[TASK] H-decorated O vacancy near the interface of amorphous SiO2 on amorphous InGaZnO4, 5.6 Å into the amorphous SiO2 from interface 2 (remark: one site in one model; a metastable level in HSE06; the passivant doesn't stay bonded at the defect; its depth differs with its charge; the same calculation in HSE06 missed its lab check): transition level above valence band of amorphous InGaZnO4 (+3/+2) = 1.32 eV, transition level above valence band of amorphous InGaZnO4 (+2/+1) = 0.21 eV
[HISS] N_O near the a-Al2O3/a-InGaZnO4 interface, 2.7 Å into the amorphous InGaZnO4 from interface 2, at a site bonded to 1 Ga + 2 In + 1 Zn (remark: one site in one model; a metastable level in HSE06; includes a wider rearrangement of the stack; the same calculation in HSE06 missed its lab check): transition level above valence band of amorphous InGaZnO4 (0/-1) = 1.89 eV
[hybrid DFT (HSE06)] Zn on Hf's site near the interface of amorphous HfO2 on amorphous InGaZnO4, 1.3 Å into the amorphous HfO2 from interface 2, at a site bonded to 6 O (remark: one site in one model; includes a wider rearrangement of the stack; involves a charge at which the stack's own anions bond to each other; this method missed its lab check): transition level above valence band of amorphous InGaZnO4 (+2/0) = 1.65 eV, transition level below conduction band of amorphous InGaZnO4 (+2/0) = 0.97 eV, transition level above valence band of amorphous HfO2 (+2/0) = 1.15 eV, transition level below conduction band of amorphous HfO2 (+2/0) = 4.40 eV, transition level above valence band of amorphous InGaZnO4 (0/-2) = 2.12 eV, transition level below conduction band of amorphous InGaZnO4 (0/-2) = 0.50 eV